Computed values

## tetragonal Ag1 As1 Sc2 Se2 (I-4m2), ε_[100] = +3%, uniaxial
MACE-MPA-0 (machine-learned potential) results
E(ε) − E(0): 2.248 meV atom⁻¹
uniaxial stress (tension positive): 0.809 GPa

## rock-salt yttrium nitride, shear strain of +2.4% between the [001] and [110] directions
rVV10 results
E(ε) − E(0): 3.292 meV atom⁻¹
shear stress σ_s: 2.942 GPa

## monoclinic Cs1 Li1 Rb1 Sb1 (P2₁/m)
SevenNet-0+D3(BJ) (machine-learned potential) results
remark: doubtful: it relaxed to a cell whose proportions differ from the given one's by over 8%
formation energy per atom: -0.44 eV/atom

## tetragonal Be1 Hg2 Se5 Zn2 (I-4m2), ε_[100] = -1.2%, uniaxial
DFT-HSE06 results
computed E_gap: 1.31 eV